## adsorbate-free TiN(100) paired with non-crystalline SiO2 bearing 4.1 OH per square nanometre, initial uptake of bis(cyclopentadienyl)ruthenium after the inhibitor (dimethylamino)trimethylsilane (100 Pa; a full layer wherever it stays), precursor at 10 Pa
transition-state theory on rev-vdW-DF2//r²SCAN+rVV10 (no better than guessing on published processes) results
remark: this method missed its lab check on sticking probabilities; first steps on ideal surfaces, not a film's selectivity; one patch of a glass that a learned potential made; the limits are for a further step that takes 1 s or no time; the slab has a lower form; this approach missed its lab check on selectivity; uptake on SiO2 may be too high; uptake on TiN(100) may be too high
lower limit of log10 of the uptake rate on TiN(100) over that on SiO2 (150 °C): 34.0
lower limit of log10 of the uptake rate on TiN(100) over that on SiO2 (250 °C): 27.7
upper limit of log10 of the uptake rate on TiN(100) over that on SiO2 (150 °C): 39.1
upper limit of log10 of the uptake rate on TiN(100) over that on SiO2 (250 °C): 31.8

## the aqueous cleavage of the Si-N bond of Si(NH2)3-N(SiH3)2 (a cluster model of silicon nitride) by water (helped by NH4⁺), 3 further explicit waters, etchant at 1 mol/L, associative path
ωB97M-V/SMD//B3LYP-D4 results
remark: this method missed its lab check
Gibbs energy of the seventh transition state relative to the separated reactants (Si-N breaks, 25 °C): 17.7 kJ/mol
Gibbs energy of the product complex relative to the separated reactants (25 °C): -61.7 kJ/mol